Formula & System & Method & Remark & Result \\
\hline
CHOH adsorbed on Hf/N-terminated HfN(100) & - & RPBE//rev-vdW-DF2 & the same calculation in rev-vdW-DF2 missed its lab check & E$_{form}$ (ref. CH$_{4}$(g), H$_{2}$O(g), H$_{2}$(g)) 2.52 eV \\
H adatom on C-precovered, Si-terminated Mo$_{3}$Si(110) (8.9 C/nm²) & surface cell area 1.35 nm² & r²SCAN+rVV10//rev-vdW-DF2 & the same calculation in rev-vdW-DF2 missed its lab check on clean surfaces; the surface itself rearranges; may include a further rebuilding of the surface & ΔE$_{form}$, H$_{2}$(g) reference -0.64 eV; change in adsorption energy relative to the clean surface (positive = weaker binding) -0.49 eV \\
an interstitial O2 molecule in amorphous Ga-Zn oxide (Ga:Zn = 5:1) & at a site beside a void where it rests at charge 0 as a triplet O2 molecule, with O bonded to no metal, and O bonded to no metal, Fermi level at the conduction band minimum, against O2 gas & HISS & a learned potential made the glass; not checked against measurements, and a related check on crystals missed; without dispersion; one site in one model & energy of formation for charge state 0 0.88 eV; energy of formation for charge state -1 -1.07 eV; energy of formation for charge state -2 -2.36 eV \\
CH$_{3}$CH$_{2}$CH$_{2}$CH surface species on a Ni$_{2}$Al$_{3}$(10-11) slab with aluminum termination & - & RPBE//rev-vdW-DF2 & the same calculation in rev-vdW-DF2 missed its lab check & formation energy ΔE$_{f}$ with respect to gaseous CH$_{4}$ and H$_{2}$ 3.00 eV \\
F on O's site in amorphous In-Ga-Zn oxide (In:Ga:Zn = 1:3:2) & at an O site originally bonded to Ga at 1.85 Å, Ga at 1.87 Å, Ga at 1.89 Å, Fermi level at the conduction band minimum, against ½F2 and ½O2 & HISS & a learned potential made the glass; not checked against measurements; one site in one model & energy of formation for charge state +1 1.09 eV \\
COOH adsorbed on the Ru(10-15) surface precovered with 8.9 × 10^14 O atoms/cm² & surface cell area 1.35 nm² & RPBE//rev-vdW-DF2 & the same calculation in rev-vdW-DF2 missed its lab check on clean surfaces; the search may have missed a lower arrangement of the layer & E$_{form}$ (ref. H$_{2}$O(g), CH$_{4}$(g), H$_{2}$(g)) 2.50 eV; change in adsorption energy relative to the clean surface (positive = weaker binding) 1.02 eV \\
adsorbed HCO on Mo(110) with preadsorbed C$_{6}$H$_{6}$ at 1.7 per nm² & surface cell area 1.75 nm² & rev-vdW-DF2 & this method missed its lab check on clean surfaces & E$_{form}$ (ref. CH$_{4}$(g), H$_{2}$O(g), H$_{2}$(g)) 0.17 eV \\
O vacancy near the SiO$_{2}$ interface on the polar faces of 4H-SiC (model 3) & 3.8 Å into the amorphous SiO2 from interface 1, the Si face, (0001), of 4H-SiC against SiO2, at a site bonded to 2 Si, Fermi level at the VBM of 4H-SiC, against O2 molecules & r²SCAN & one site in one model; includes a wider rearrangement of the stack; the carrier is trapped on other atoms nearby; its rebonding leaves an atom further out short of a bond; not checked against measurements & formation energy for a defect charge of +1 5.50 eV \\
near-interface Ga vacancy, SiO$_{2}$ on (1-100) GaN & 0.6 Å into the GaN from interface 2, at a site bonded to 3 N + 1 O, Fermi level at the VBM of GaN, against α-Ga & HISS & one site in one model; includes a wider rearrangement of the stack; not converged with the cell's size; a hybrid's energy for a metal is a doubtful reference; not checked against measurements & formation energy for a defect charge of +3 0.63 eV; formation energy for a defect charge of 0 5.60 eV; formation energy for a defect charge of -1 9.48 eV \\
SiH$_{3}$ adsorbed on the silicon-terminated (112) face of tetragonal MoSi$_{2}$ already covered with 6.5 bromine atoms per square nanometer & surface cell area 1.24 nm² & optB88-vdW//rev-vdW-DF2 & the same calculation in rev-vdW-DF2 missed its lab check on clean surfaces; the surface itself rearranges; the layer rearranges into a higher form than its reference, and a lower one may exist; the layer has a lower arrangement that the search missed & formation energy ΔE$_{f}$ with respect to gaseous SiH$_{4}$ and H$_{2}$ -0.10 eV; change in adsorption energy relative to the clean surface (positive = weaker binding) 0.71 eV \\
Ge vacancy near the SiO$_{2}$/Si$_{0.75}$Ge$_{0.25}$(001) interface (Si$_{0.75}$Ge$_{0.25}$ strained to Si) & interface 2, 6.1 Å into the Si$_{0.75}$Ge$_{0.25}$, site coordinated by 1 Ge and 3 Si, Fermi level at the valence-band maximum of Si$_{0.75}$Ge$_{0.25}$, relative to Ge & HSE06 & one site in one model; a nearby site is lower; a lower state of another sort isn't counted; not converged with the cell's size; not checked against measurements & formation energy for a defect charge of -1 4.30 eV; formation energy for a defect charge of -2 5.05 eV \\
interstitial H in amorphous In2O3 (in cells of 150 atoms) & averaged across sites, E$_{F}$ at the CBM, relative to half the H$_{2}$ energy & DD-PBE0 & a learned potential made the glass; not checked against measurements & energy of formation for charge state +1 -1.09 eV; defect formation energy for q = -1, with only the hydride counted at q = -1 1.53 eV \\
near-interface O vacancy in Si$_{2}$N$_{2}$O/Si(001) & 0.3 Å inside amorphous Si$_{2}$N$_{2}$O from interface 1, site with 2 bonds to Si, E$_{F}$ set at E$_{V}$ of Si, exchange with O$_{2}$ molecules & HISS & one site in one model; not converged with the cell's size; not checked against measurements & formation energy for a defect charge of +2 4.87 eV \\
HCO adsorbed on an Ir(111) slab already carrying 2.5 Me-amd per nm² & 1.61 nm² cell, Me-amd: N,N'-dimethylacetamidinate & optB88-vdW//rev-vdW-DF2 & the same calculation in rev-vdW-DF2 missed its lab check on clean surfaces & E$_{form}$ (ref. CH$_{4}$(g), H$_{2}$O(g), H$_{2}$(g)) 1.07 eV \\
atomic O on AlCl-precovered (6.6 nm⁻²) Al/Co-terminated CoAl(110) & surface cell area 0.91 nm² & r²SCAN+rVV10//rev-vdW-DF2 & the same calculation in rev-vdW-DF2 missed its lab check on clean surfaces; the slab's lower magnetic state isn't used & formation energy ΔE$_{f}$ with respect to gaseous H$_{2}$O and H$_{2}$ -0.72 eV; change in adsorption energy relative to the clean surface (positive = weaker binding) 0.11 eV \\
Rh(cod)Cp adsorbed on Rh(211) precovered with 1.1 (Cp) per nm² & 1.78 nm² cell, cod: 1,5-cyclooctadiene & rev-vdW-DF2 & this method missed its lab check on clean surfaces & formation energy (against Rh(cod)Cp(g)) -2.67 eV; change in adsorption energy relative to the clean surface (positive = weaker binding) 0.50 eV \\